{"compound": "O-deficient site (V_O) with added H close to the a-SiO2/a-InGaZnO4 interface", "system": "d_int = 6.4 Å (in a-InGaZnO4, from interface #1)", "method": "DFT (r2SCAN)", "remark": "one site in one model; a nearby site is lower; a lower state of another sort isn't counted; a lower structure may be missing; the passivant doesn't stay bonded at the defect; includes a wider rearrangement of the stack; an unsure charge correction; not checked against measurements", "binding energy with respect to atomic H (positive = exothermic binding) at EF = EV of amorphous InGaZnO4 [eV]": 5.36, "energy released on binding a free H atom, with the Fermi level at mid-gap of amorphous InGaZnO4 [eV]": 4.60, "dissociation energy for release of a free H atom, EF = E_CBM of a-InGaZnO4 [eV]": 3.85}
{"compound": "regular Si-Si bond with added H near the interface of SiO2 on Si(001)", "system": "d_int = 0.2 Å (in a-SiO2, from interface #2)", "method": "hybrid DFT (HSE06)", "remark": "one site in one model; the passivant doesn't stay bonded at the defect; the defect moves or rebonds away from this site; not checked against measurements", "H binding energy at fixed charge state q = 0 (free-atom reference, positive = bound) [eV]": 1.10, "H binding energy with respect to the isolated atom, Fermi energy at the valence-band edge of Si (positive if binding is favourable) [eV]": 1.93, "binding energy relative to an isolated H atom with the Fermi level at Si midgap (positive = bound) [eV]": 1.36}